1. Ba2Ir2BGe2 (C2/m), neutral Ge-on-B antisite, 28-atom cell: DFT (PBEsol) density of states within about 0.4 eV of the Fermi level 0.427 states/eV per atom
2. monoclinic Mg2Au3Ag4 (C2/m, #12), neutral interstitial magnesium (Mg_i), 36-atom host supercell: HSE06 hybrid DFT density of states within about 0.4 eV of the Fermi level 0.229 states/eV per atom
3. hexagonal Ta3W4N7 (P-6m2, #187), tin-on-tungsten substitution (SnW) (site 1 of 2), Sn doping level: 8.33%: DFT (PBEsol) density of states within about 0.4 eV of the Fermi level 0.309 states/eV per atom
4. rhombohedral ScZrPSe (R3m, #160), neutral selenium-site vacancy (VSe), 52-atom host supercell: r2SCAN+D3(BJ) density of states within about 0.4 eV of the Fermi level 0.360 states/eV per atom